{"formula": "CuSn2GaO4", "sg": "C2/m", "case": "(100) surface, 11.3 Å film", "xc": "HSE06", "calculated band gap [eV]": 2.06}
{"formula": "La2Au3Zn6", "sg": "P31m", "case": "neutral Au-on-Zn antisite (8-fold site), 33-atom cell, from the pure elements", "xc": "PET-OMat-S (machine-learned potential)", "energy of formation [eV]": -0.41}
{"formula": "Ti₂VMo₅N₄", "sg": "Pmm2", "xc": "LAK", "density of states N(E) averaged over approximately EF ± 0.4 eV [states/eV per atom]": 0.507}
{"formula": "Pb₂SnSSe₂", "sg": "P3̄m1", "case": "(112̄0) facet, 8.5 Å film", "xc": "MACE-MPA-0 (machine-learned potential)", "surface energy per unit area [J/m²]": 0.18}